Formula & Case & Theory & Remark & Result \\
\hline
C at the Σ = 9 (221)[1-10] symmetric tilt grain boundary in bcc Mo & interstitial solute, 3.36×10¹⁴ atoms/cm² & DFT-r2SCAN & - & closest C-Mo approach 2.09 Å; q_Bader(C solute) -1.53 e; Δδ_n (normal expansion, relative to clean GB) 0.14 Å \\
an As dangling bond (backed by one As, one Ga and one In) near the interface of Al2O3 on As-terminated In0.5Ga0.5As(001) & 1.3 Å into the In0.5Ga0.5As from interface 1, the upper As-terminated (001) face of In0.5Ga0.5As against Al2O3, total charge 0, reaction: As-H → bare As + H in a nearby bond & DFT-r2SCAN & one path at one site in one model; the bonds that change differ from those named; a higher saddle may be missing; only H's modes are counted, with one too many at the saddle; not checked against measurements & ΔE_ZPE‡ (forward, H) -0.032 eV; zero-point energy contribution to the forward reaction barrier for deuterium -0.023 eV; ZPVE correction to the reverse reaction barrier with H -0.034 eV; ΔZPE of the reverse barrier with deuterium -0.024 eV; reaction ZPE change, products minus reactants, with ¹H 0.001 eV; difference in zero-point energy between products and reactants, with deuterium 0.001 eV \\